DFT results

Compound & Method & Remark & Result \\
\hline
Ba$_2$ZnN$_2$ (001) (I4/mmm)/barium titanate (100) (P4mm) & r2SCAN+rVV10 & - & work of separation W$_{sep}$ 3.03 J/m²; d$_{min}$ (film–substrate) 2.04 angstrom; dipole potential step across the interface -3.95 eV \\
magnesium hydroxide/tin diselenide heterobilayer & HSE06 with r2SCAN's spin-orbit shift & unreliable, as it has next to no gap & theoretical E$_g$(bottom layer) 1.45 eV; theoretical E$_g$(top layer) 4.69 eV \\